Compound, Space group, Method, Heat of formation [eV/atom]
InGaAlN3, P21, DFT (PBEsol), -0.71